DFT results

Formula & Symmetry & Case & expt. & Functional & Result \\
\hline
chromium selenide (Cr$_{5}$Se$_{8}$) & P$\bar{3}$m1 & at 2 GPa & - & LDA & mean density of states in a window of roughly ±0.4 eV centred on E$_{F}$ 0.482 states/eV per atom; spin polarisation near the Fermi level 69.32 %; maximum local spin moment 3.142 μ_B \\
orthorhombic vanadium pentoxide & Pmmn & - & band gap 2.23 eV & LDA+U & calculated energy band gap 2.03 eV \\